Calculated properties

formula  space group  theory  ΔH$_{mix}$ relative to Ca$_2$Bi$_2$O$_7$ (Imma) and Ca$_2$Sb$_2$O$_7$ (Imma) [meV/atom]
Ca$_2$BiSbO$_7$  Imma, #74  PBEsol  19.24